RbSnP in P63mc, (11-23) surface; r2SCAN+rVV10; surface energy σ: 0.6 J/m^2
tetragonal In4SnSb2Se in I-42m, (101) surface; r2SCAN+rVV10; surface energy σ: 0.6 J/m^2
Ag2PbF8 in C2/m, (001) surface; r2SCAN+rVV10; surface energy σ: 0.3 J/m^2
YTa3O9 in P21/m, (102) surface; r²SCAN; surface energy σ: 1.1 J/m^2
MgZr5In3 in P63/mcm, (11-22) surface; r²SCAN; surface energy σ: 1.6 J/m^2
hexagonal Zr2AlN in P6_3/mmc, (20-21) surface; r²SCAN; surface energy σ: 1.7 J/m^2
columbite-type NiV2O6, (011) surface; r2SCAN+U; surface energy σ: 0.8 J/m^2
cubic Sc4PdZn3 in Im-3m, (211) surface; r²SCAN; surface energy σ: 1.5 J/m^2
monoclinic Cs2SiSe4 in C2/m, (001) surface; r2SCAN+rVV10; surface energy σ: 0.2 J/m^2
VMo3 in Fm-3m, (221) surface; r²SCAN; surface energy σ: 3.3 J/m^2
hexagonal Ni3InGa2 in P6/mmm, (0001) surface, spin-paired calculation; r²SCAN; surface energy σ: 1.5 J/m^2
cubic Cd2Zn in Fm-3m, (111) surface; r²SCAN; surface energy σ: 0.7 J/m^2
tetragonal Zr6Sn2O in P4/mnc, (101) surface; r²SCAN; surface energy σ: 1.4 J/m^2
monoclinic ErBO3 in C2/c, (30-1) surface; r²SCAN; surface energy σ: 1.0 J/m^2
orthorhombic CaBi2 in Cmcm, (010) surface; r²SCAN; surface energy σ: 0.4 J/m^2
hexagonal TiVB4 in P6/mmm, (10-12) surface; r²SCAN; surface energy σ: 2.6 J/m^2
tetragonal Ag2ZnSnTe4 in I-4, (101) surface; r²SCAN; surface energy σ: 0.3 J/m^2
tetragonal In4PbBi3 in I4/mcm, (114) surface; r2SCAN+rVV10; surface energy σ: 0.5 J/m^2
MgPt7Ge2 in I4/mmm, (118) surface; r²SCAN; surface energy σ: 1.4 J/m^2
BeGa2Te4 in I-4, (110) surface; r²SCAN (remark: may be polar); surface energy σ: 0.4 J/m^2
CoAl6 in Cmcm, (100) surface, no spin; GGA-PBEsol; surface energy σ: 1.1 J/m^2
rhombohedral TlSbF6 in R-3, (11-20) surface; r2SCAN+rVV10; surface energy σ: 0.2 J/m^2
orthorhombic YHf3N4 in Cmmm, (021) surface; GGA-PBEsol; surface energy σ: 1.6 J/m^2
tetragonal Hf4AlSi in I422, (001) surface; r2SCAN+rVV10; surface energy σ: 2.4 J/m^2
orthorhombic CuRuO4 in Cmmm, (111) surface; r²SCAN; surface energy σ: 0.9 J/m^2
monoclinic Mg2Ge2SbP3 in C2, (201) surface; r²SCAN; surface energy σ: 0.7 J/m^2
monoclinic CdGa4Sb4Se in Cm, (010) surface; r²SCAN; surface energy σ: 0.5 J/m^2
orthorhombic MnFe14Ga in Cmmm, (011) surface; r²SCAN; surface energy σ: 2.2 J/m^2
orthorhombic LaTh3N4 in Cmmm, (201) surface; r²SCAN; surface energy σ: 1.0 J/m^2
cubic Nb3AuZn in P2_13, (201) surface; r²SCAN; surface energy σ: 2.1 J/m^2
tetragonal Pd4Cu3Al2 in I4/mmm, (109) surface; r²SCAN; surface energy σ: 1.6 J/m^2
monoclinic BiInTa2O8 in P2/c, (100) surface; r2SCAN+rVV10; surface energy σ: 0.9 J/m^2